DFT results

## Ba2ZrTiO6 (P4/mmm), +1% uniaxial strain along [001], other dimensions held
PBEsol results
remark: doubtful
hole conductivity effective mass (directional harmonic mean): 1.169 m_e

## SnSSe, two-dimensional structure
PBE results
hole conductivity effective mass (directional harmonic mean): 0.497 m_e